Task: estimate the WC result for CaPt5 (space group P6/mmm).
Answer: DOS within ~0.2 eV of E_F 0.597 states/eV per atom